orthorhombic Sn1 Ti5(1 0 0) slab in Cmmm, thickness t = 4.0 Å | DFT (r2SCAN) | mean distance to the nearest neighbour: 2.726 Å | distance between the film's outermost nuclei: 2.414 Å | shortest distance between two atoms: 2.675 Å
BaMn2C2 in I4/mmm, (101) surface, 10.2 Å film | DFT-PBEsol | mean distance to the nearest neighbour: 2.131 Å | distance between the film's outermost nuclei: 8.573 Å | shortest distance between two atoms: 1.861 Å
Hf3 N1 Si1, (110) slab, ~10 Å thick, indexed on the ordered crystal's axes, outermost Hf replaced by Zr | DFT-PBEsol | mean distance to the nearest neighbour: 2.270 Å | height between the outermost atoms: 8.492 Å | distance from a replaced site to the nearest atom of the rest of the film: 2.116 Å
tetragonal Au2 Sr1 Zn2(1 0 0) slab in I4/mmm, thickness t = 6.3 Å | DFT (r2SCAN) | mean distance to the nearest neighbour: 2.733 Å | distance between the film's outermost nuclei: 4.158 Å | shortest distance between two atoms: 2.600 Å
hexagonal Ag1 Pd2 Zn6(10-10) slab in P-62m, thickness t = 12.8 Å | DFT (r2SCAN) | mean distance to the nearest neighbour: 2.599 Å | distance between the film's outermost nuclei: 11.19 Å | shortest distance between two atoms: 2.535 Å
Ba1 Pt4 Si4, (100) slab, ~13 Å thick, indexed on the ordered crystal's axes, outermost Pt replaced by Ir | DFT-PBEsol | mean distance to the nearest neighbour: 2.459 Å | height between the outermost atoms: 11.10 Å | distance from a replaced site to the nearest atom of the rest of the film: 2.283 Å
tetragonal Ba1 N2 Zr1(1 0 0) slab in P4/nmm, thickness t = 10.3 Å | hybrid DFT (HSE06) | mean distance to the nearest neighbour: 2.192 Å | distance between the film's outermost nuclei: 8.272 Å | shortest distance between two atoms: 1.940 Å
InSb2Se in P-1, (010) surface, 14.0 Å film | DFT-PBEsol | mean distance to the nearest neighbour: 2.752 Å | distance between the film's outermost nuclei: 12.54 Å | shortest distance between two atoms: 2.662 Å
Ag4 Ca5 Zn1, (101) slab, approx. thickness: 7 Å, orientation: {510} (parent cubic basis), substitution: Cu for outermost Ag | DFT-PBEsol | mean distance to the nearest neighbour: 2.829 Å | height between the outermost atoms: 5.906 Å | distance from a replaced site to the nearest atom of the rest of the film: 2.821 Å
monoclinic Cs3 F6 Ir1(0 1 0) slab in C2/m, thickness t = 12.8 Å | hybrid DFT (HSE06) | mean distance to the nearest neighbour: 2.286 Å | distance between the film's outermost nuclei: 12.04 Å | shortest distance between two atoms: 1.989 Å
CoNi3 in Imm2, (100) surface, 6.1 Å film | DFT-PBEsol | mean distance to the nearest neighbour: 2.360 Å | distance between the film's outermost nuclei: 4.712 Å | shortest distance between two atoms: 2.323 Å
Cu5 Pt6 Sb1, (001) slab, ~12 Å thick, indexed on the ordered crystal's axes, outermost Cu replaced by Ag | DFT-PBEsol | mean distance to the nearest neighbour: 2.617 Å | height between the outermost atoms: 11.15 Å | distance from a replaced site to the nearest atom of the rest of the film: 2.699 Å
Sc3Co2Si4 in C2/m, (010) surface, 5.8 Å film | DFT (r2SCAN) | mean distance to the nearest neighbour: 2.399 Å | distance between the film's outermost nuclei: 4.126 Å | shortest distance between two atoms: 2.140 Å
KInTe2 in I4/mcm, (100) surface, 12.8 Å film | hybrid DFT (HSE06) | mean distance to the nearest neighbour: 3.029 Å | distance between the film's outermost nuclei: 11.87 Å | shortest distance between two atoms: 2.810 Å
monoclinic Ba2 Cu4 Zn5(1 0 0) slab in C2/m, thickness t = 5.1 Å | DFT (r2SCAN) | mean distance to the nearest neighbour: 2.650 Å | distance between the film's outermost nuclei: 4.191 Å | shortest distance between two atoms: 2.400 Å
tetragonal Au2 Gd1 Si2(1 0 0) slab in I4/mmm, thickness t = 8.5 Å | DFT-PBEsol | mean distance to the nearest neighbour: 2.550 Å | distance between the film's outermost nuclei: 6.596 Å | shortest distance between two atoms: 2.319 Å
TaW6 in R-3, (10-10) surface, 10.3 Å film | DFT (r2SCAN) | mean distance to the nearest neighbour: 2.666 Å | distance between the film's outermost nuclei: 9.434 Å | shortest distance between two atoms: 2.526 Å
trigonal ordered Sr0.5Ca0.5Si2(11-20) slab in P-3m1, thickness t = 7.8 Å | DFT (r2SCAN) | mean distance to the nearest neighbour: 2.668 Å | distance between the film's outermost nuclei: 6.632 Å | shortest distance between two atoms: 2.320 Å
ordered Mg0.5Zn0.5Te, (110) slab, roughly 11 Å in thickness, outermost Te sites occupied by Se | DFT-PBEsol | mean distance to the nearest neighbour: 2.540 Å | height between the outermost atoms: 8.746 Å | distance from a replaced site to the nearest atom of the rest of the film: 2.408 Å
NbV4Fe5 in P4/mmm, (110) surface, 4.0 Å film | DFT-PBEsol (remark: doubtful) | mean distance to the nearest neighbour: 2.332 Å | distance between the film's outermost nuclei: 2.304 Å | shortest distance between two atoms: 2.295 Å
monoclinic As1 Cd1 P1 Si1(0 1 0) slab in Cc, thickness t = 4.1 Å | hybrid DFT (HSE06) | mean distance to the nearest neighbour: 2.302 Å | distance between the film's outermost nuclei: 3.327 Å | shortest distance between two atoms: 2.161 Å
tetragonal Mo1 N1 Ta1(1 0 1) slab in P4/nmm, thickness t = 11.4 Å | DFT (r2SCAN) | mean distance to the nearest neighbour: 2.143 Å | distance between the film's outermost nuclei: 10.32 Å | shortest distance between two atoms: 1.991 Å
monoclinic Ag1 O2 Pd1(1 0 0) slab in C2/m, thickness t = 11.5 Å | DFT (r2SCAN) | mean distance to the nearest neighbour: 2.063 Å | distance between the film's outermost nuclei: 10.08 Å | shortest distance between two atoms: 1.984 Å
monoclinic Cd1 Cl2 O1 Pb1(0 0 1) slab in P21/c, thickness t = 8.9 Å | hybrid DFT (HSE06) | mean distance to the nearest neighbour: 2.292 Å | distance between the film's outermost nuclei: 10.25 Å | shortest distance between two atoms: 2.027 Å
inverse Heusler Mn2FeGa(1 1 0) slab in F-43m, thickness t = 4.0 Å | DFT-PBEsol | mean distance to the nearest neighbour: 2.424 Å | distance between the film's outermost nuclei: 2.735 Å | shortest distance between two atoms: 2.408 Å
trigonal Ca2 I6 Pb1 in P-31m, nanosheet, N = 3 layers | HSE06+D3 | mean distance to the nearest neighbour: 3.156 Å | height between the outermost atoms: 17.58 Å | mean spacing of the layers: 7.018 Å
orthorhombic Fe1 Ge1 O1 S1(0 1 0) slab in P212121, thickness t = 7.2 Å | DFT-PBEsol | mean distance to the nearest neighbour: 1.990 Å | distance between the film's outermost nuclei: 6.728 Å | shortest distance between two atoms: 1.818 Å
tetragonal In1 Pd1 Ti1 Zr1(1 1 0) slab in P4mm, thickness t = 6.4 Å | DFT (r2SCAN) | mean distance to the nearest neighbour: 2.758 Å | distance between the film's outermost nuclei: 4.692 Å | shortest distance between two atoms: 2.565 Å
monoclinic Au1 Cs1 Se3(0 0 1) slab in C2/c, thickness t = 7.1 Å | hybrid DFT (HSE06) | mean distance to the nearest neighbour: 2.622 Å | distance between the film's outermost nuclei: 6.321 Å | shortest distance between two atoms: 2.357 Å
triclinic Ba1 F12 Rh2 in P-1, nanosheet, N = 2 layers | r2SCAN+D3(BJ) | mean distance to the nearest neighbour: 1.921 Å | height between the outermost atoms: 16.23 Å | mean spacing of the layers: 8.639 Å
tetragonal Ag1 Al3(1 1 0) slab in P4/nmm, thickness t = 8.1 Å | DFT (r2SCAN) | mean distance to the nearest neighbour: 2.811 Å | distance between the film's outermost nuclei: 6.191 Å | shortest distance between two atoms: 2.778 Å
tetragonal Ag1 In2 Na1 Te4(1 0 0) slab in I-42m, thickness t = 6.4 Å | hybrid DFT (HSE06) | mean distance to the nearest neighbour: 2.731 Å | distance between the film's outermost nuclei: 7.069 Å | shortest distance between two atoms: 2.612 Å